Simulation summary

We ran HSE06 hybrid DFT on the (110) surface of LaNiBi (F-43m) (7.0 Å film) and found that its CBM depth below vacuum is 3.31 eV.

When a (11-20)-oriented surface of Cu2MgSe2 (R-3m, no. 166) (d_slab = 7.8 Å) is calculated with HSE06 hybrid DFT, the CBM depth below vacuum is 3.78 eV.